Computed values

HSE06 gives Sr2FeAmO6 [Fm-3m] a calculated band gap of 2.40 eV.
r2SCAN gives Sn₂InAuBa [Imm2, No. 44] an electrons per atom (filled shells, In 5p) of 2.2, a band centre from the Fermi level (filled shells, In 5p) of -3.21 eV, an electrons per atom (filled shells, Sn 5s) of 1.5, a band centre from the Fermi level (filled shells, Sn 5s) of -7.30 eV, an electrons per atom (filled shells, Sn 5p) of 2.9 and a band centre from the Fermi level (filled shells, Sn 5p) of -2.95 eV.
r2SCAN predicts that MgCu6Si2 [P4/mmm] has a width of hyperbolic range of 0.00 eV and a mean interband ε2 from 800 to 2500 nm of 30.
r2SCAN predicts that CoVTi [Cmcm, No. 63] has a magnetisation of 0.24 T and a spin polarisation at Fermi level of 46 %.
r2SCAN+rVV10 predicts that Bi₂Eu₂Ba₂O [I4/mmm, No. 139] has a site moments (Eu) of 6.69 μB, a site moments (Bi) of -0.06 μB and a site moments (O) of -0.08 μB.
r2SCAN+rVV10 predicts that KYSnBr6 [P-31c] has a distance to the next valence band of 0.00 eV.
r2SCAN predicts that In₂RhSc₆ [P6̄2m, No. 189] has a magnetisation of 0.14 T and a spin polarisation at Fermi level of 49 %.
r2SCAN+rVV10 predicts that Tl2CaUSe4 [P2/m] has an effective density of valence states at 300 K of 6.9e+19 per cm³, a distance to the next valence band of its spin of 0.29 eV and a distance to the valence top of the other spin of 0.33 eV.